DFT results

Task: estimate the LAK on r²SCAN geometries result for an H atom (of a hydroxyl; nearest O at 1.014 and 1.61 Å; its O has Zn at 2.05 Å (which has 5 O), Zn at 2.09 Å (5 O), In at 2.27 Å (6 O)) at interstitial H (charge -1; as a hydroxyl; nearest metals Zn at 2.2 Å, In at 2.4 Å, In at 2.6 Å, Zn at 2.7 Å and Zn at 2.8 Å) in amorphous indium gallium zinc oxide with an atomic ratio of In:Ga:Zn = 2:1:3 (remark: such values missed their lab check, which had only other elements; a learned potential made the glass; it may ionize in a larger cell; metals trap two of the electrons, and in HSE06 such forms are almost never as stable as charge +1).
Answer: C_Q(²H) 0.154 MHz and quadrupole asymmetry parameter η 0.09

Q: What does r²SCAN give for an H atom (neighbours In at 1.76 Å (which has 5 O), In at 2.43 Å (6 O); nearest O at 2.41 and 2.65 Å) at an O vacancy holding one H (charge -1; as H on metal; the missing O was bonded to 2 In and 1 Ga; nearest metals In at 1.6 Å, Ga at 1.8 Å, In at 2.2 Å, In at 3.5 Å and In at 3.5 Å) in amorphous indium-gallium oxide (2:1 In:Ga) (remark: such values missed their lab check, which had only other elements; a learned potential made the glass; it may ionize in a larger cell; metals trap two of the electrons, and in HSE06 such forms are almost never as stable as charge +1)?
A: The C_Q(²H) is 0.048 MHz and the quadrupole asymmetry parameter η is 0.12.